DFT results

compound  case  theory  result
gas-phase adduct of MoF₅ with SiH₂Cl₂ preceding the silylation step that forms Mo(SiHCl₂)F₄ and HF  in the doublet electronic state  ωB97X-D3(BJ)  Mo-F distance (bond that the reaction breaks) 1.90 Å; Mo-F Mayer bond order (bond that the reaction breaks) 0.78; H-Si distance (bond that the reaction breaks) 1.47 Å; H-Si Mayer bond order (bond that the reaction breaks) 0.95; Mo-Si distance (bond that the reaction forms) 3.61 Å; Mo-Si Mayer bond order (bond that the reaction forms) 0.00
metathesis reaction MoOF₄ + Al(C₂H₅)₃ → MoO(C₂H₅)F₃ + Al(C₂H₅)₂F in the gas phase  -  ωB97X-D3(BJ)  Mo-F distance (reacting bond in the first reactant) 1.84 Å; Mo-F Mayer bond order (reacting bond in the first reactant) 0.90; Hirshfeld charge on the Mo in the first reactant 1.13 e; Al-C distance (reacting bond in the second reactant) 1.96 Å; Al-C Mayer bond order (reacting bond in the second reactant) 1.03; Hirshfeld charge on the Al in the second reactant 0.57 e